When CeHfO4 (space group C2/c) is calculated with r2SCAN meta-GGA, the mass density is 8.29 g/cm³, the E_compound − E_competing phases is 60 meV atom⁻¹ and the cohesive energy is 7.32 eV/atom.
When Sn7MoO16 (space group C2) is calculated with r²SCANh, the mass density is 6.99 g/cm³ and the E_compound − E_competing phases is 35 meV atom⁻¹.
We ran r2SCAN meta-GGA on Lu2IrIn (space group Fm-3m) and found that its mass density is 12.84 g/cm³, its E_compound − E_competing phases is 137 meV atom⁻¹, its cohesive energy is 5.23 eV/atom and its electronic density of states at the Fermi level N(EF) is 0.46 per eV per atom.
We ran r2SCAN meta-GGA on YInS3 (space group P21/m) and found that its mass density is 3.58 g/cm³, its E_compound − E_competing phases is 52 meV atom⁻¹ and its cohesive energy is 4.61 eV/atom.
When Sc3SeS2 (space group Immm) is calculated with r2SCAN meta-GGA, the mass density is 4.14 g/cm³, the E_compound − E_competing phases is 53 meV atom⁻¹, the cohesive energy is 5.42 eV/atom and the electronic density of states at the Fermi level N(EF) is 0.53 per eV per atom.
When Ba2Cd2(PO4)2(SeO3) (space group P21/c) is calculated with r2SCAN meta-GGA, the mass density is 4.85 g/cm³, the E_compound − E_competing phases is 17 meV atom⁻¹ and the cohesive energy is 4.90 eV/atom.
When CdGaSbTe (space group I212121) is calculated with r2SCAN meta-GGA, the mass density is 5.60 g/cm³, the E_compound − E_competing phases is 78 meV atom⁻¹ and the cohesive energy is 2.50 eV/atom.
We ran r2SCAN meta-GGA on BaSn3O4 (space group P-3) and found that its mass density is 4.07 g/cm³, its E_compound − E_competing phases is 201 meV atom⁻¹ and its cohesive energy is 4.59 eV/atom.